Simulation summary

Crystal & Case & Functional & Workfunction [eV] \\
\hline
niobium(IV) selenide & 2D sheet & rSCAN & 5.70 \\